crystal; space group; functional; theoretical band gap [eV]
orthorhombic ScMo₂AlIn₃; Fmm2; r²SCAN+D3(BJ); 0.00